Computed values

low-density non-crystalline InGaZnO4 (mass density 4.75 g/cm³), In atom (bonded to 5 O at 2.03 to 2.28 Å), quenched structure 1, no defects | HSE06 on r2SCAN geometries (remark: such values missed their lab check, which had only other elements; a learned potential made the glass) | ¹¹⁵In quadrupolar coupling constant C_Q: 243 MHz